First-principles data

Q: What does BEEF-vdW on rescaled rev-vdW-DF2 geometries give for Ni/Si-terminated NiSi(010) with one Ni atom 5.0 Å below the surface replaced by Sn (b < a < c setting) (remark: the same calculation in rev-vdW-DF2 missed its lab check on pure metals)?
A: The substitution energy (Sn taken from solid α-Sn, Ni returned to ferromagnetic solid Ni) is 3.94 eV.

Q: What does r2SCAN give for tetragonal (P42/nmc) Hf₀.₅Zr₀.₅O₂:Sr with Sr at a cation-site fraction of 3.12% and compensating V_O at an O-site fraction of 1.56% (epitaxial constraint: polar phase (111), biaxial strain 0%, orientation of lowest energy for this phase, 1 SQS, Zr₁₆Hf₁₅SrO₆₃) (remark: the same calculation in r2SCAN+rVV10 missed its lab check; the tetragonal cell is distorted, and is tetragonal only on average)?
A: The mean static permittivity (at fixed strain) is 37.6, the static permittivity normal to the film (at fixed strain, with its fourfold axis at about 55° to the film's normal) is 38.6, the lowest principal static permittivity (at fixed strain) is 22.2, the middle principal static permittivity (at fixed strain) is 41.9 and the highest principal static permittivity (at fixed strain) is 48.8.